Calculated properties

Within r2SCAN, the ordered AlAs₀.₂₅Sb₀.₇₅ (11-20) surface in R3m (6.4 Å film) is found to have a theoretical Eg of 0.4 eV.
Within HSE06, the BiSbSe₃ (1 0 0) surface in Pnma (5.8 Å film) is found to have a CBM depth below vacuum of 4.3 eV.
Within PBE, LuAl3O6 in R-3 is found to have a formation energy of -3.1 eV atom⁻¹.
Within HSEsol, HfI₂P₂Zr in Pm is found to have a theoretical Eg of 2.1 eV.
Ru₂TaTi in P4/mmm was studied in PET-OMat-S (machine-learned potential), where its polycrystalline shear modulus in the Voigt-Reuss-Hill approximation equals 73.73 GPa, its Hill Young's modulus EH equals 199.4 GPa, its single-crystal elastic constant C11 equals 327.4 GPa, its single-crystal elastic constant C12 equals 153.6 GPa, its single-crystal elastic constant C13 equals 194.3 GPa and its single-crystal elastic constant C33 equals 288.6 GPa.
Within LDA, Cu substituting for Zn (site 2 of 2) in MgZnO2 in R3m (1 in 8) is found to have a M_tot per cell of 0.999 μ_B and a maximum spin magnetic moment on a single atom of 0.546 μ_B.
Within PBEsol, a neutral Al antisite on the Ga site in AlGaInN₃ in P3m1 (24-atom cell, from the pure elements) is found to have a formation energy of -2.2 eV.
Within PBE, the tetragonal O₂Zr (1 0 0) surface (9.0 Å film) (remark: doubtful: it includes the strain energy of another functional's geometry) is found to have a surface energy of 1.3 J m-2. As measured, O2Zr (tetragonal, P42/nmc) has a mean surface energy of 0.9 J/m² (powder, nanostructure, surface enthalpy, nanocrystalline, area from XRD crystallite size, oxide melt solution calorimetry).
A Li-for-Mg substitution in C14 MgZn₂ (8.33% Li) was studied in PBEsol, where its DOS near EF (about ±0.4 eV) equals 0.250 states/eV per atom.
Within PBE, a neutral Hf-on-Sn antisite (site 1 of 2) in HfSn3O8 in Cmmm (24-atom cell, from the pure elements) is found to have a formation energy of -5.5 eV.
Within PBEsol, a neutral S vacancy (next to 1 Mo and 2 W) in a sheet of ordered Mo₀.₅W₀.₅S₂ (36-atom cell) is found to have a thickness between the outermost atoms of 3.227 Å, an average outward breathing displacement of the defect's nearest neighbours of -0.017 Å and a maximum host-atom displacement Δr_max of 0.084 Å.
Within PBE, the AsCo₂Ga (0 0 1) surface in P2₁ (9.4 Å film) is found to have a surface energy of 1.1 J m-2.